Computed values

crystal	method	remark	log₁₀(doping limit/cm⁻³)
520 °C-grown CdTe + 20% ZnTe alloy (anion share 0.2, As dopant at 10^17.4 atoms/cm³)	our DFT code (r2SCAN)	in holes, at the solubility limit	19.30
Si, doped with 10^19.8 cm⁻³ B, grown at 900 °C	VASP (PBEsol)	in holes, at the solubility limit	19.70
diamond (C) crystal grown at a temperature of 1700 °C with 10^20 boron atoms per cubic centimeter	HSE (25% exact exchange, 33% in cubic BN) defect energies in mass action	in holes, at the solubility limit	18.43
GaP with 26% GaAs, doped with 10^17.18 cm⁻³ Be, grown at 900 °C with anion share 0.15	HSE (33% exact exchange) defect energies in mass action	in holes, at the solubility limit	18.97
thallium-doped SnO with a dopant concentration of 10^18.21 cm⁻³, grown at 550 °C and anion share 1	VASP (PBEsol)	in holes, at the solubility limit	19.76
MoSe₂ grown in a hydrogen ambient (10^−4 bar, 1100 °C, anion share 0.88) with Nb at a doping level of 10^20.7 cm⁻³ and given a post-growth anneal at 675 °C	our DFT code (r2SCAN)	in holes, at the solubility limit	20.88
4H polytype of SiC containing 10^18.25 Al dopant atoms/cm³ after 1300 °C growth in a 10^−1 bar hydrogen ambient with anion share 1 followed by annealing at 1200 °C	VASP (PBEsol with hybrid band edges)	hydrogen from H2 or its compound with the anion, whichever gives it the lower chemical potential; in holes, at the solubility limit	16.44
niobium-doped WSe₂ with a dopant concentration of 10^20.6 cm⁻³, grown at 1100 °C and anion share 0.8	our DFT code (r2SCAN)	in holes, at the solubility limit	21.03
annealed Zn-doped Si (Zn content 10^15.1 cm⁻³, growth temperature 700 °C, hydrogen pressure during growth 10^−2 bar, annealing temperature 675 °C)	VASP (PBEsol with hybrid band edges)	in holes, at the solubility limit	13.86
Ge:Ga ([Ga] = 10^20.27 cm⁻³) grown at 720 °C	HSE (25% exact exchange in Si, 33% in Ge) defect energies with mass action	in holes, at the solubility limit	20.57
sodium-doped SnS with a dopant concentration of 10^17.5 cm⁻³, grown at 300 °C and anion share 1	our DFT code (r2SCAN)	in holes, at the solubility limit	20.09
Si–5% Ge alloy with boron doping of 10^18.1 cm⁻³, grown at 650 °C under a hydrogen partial pressure of 10^−1 bar and post-annealed at 300 °C	VASP (PBEsol)	in holes, at the solubility limit	18.95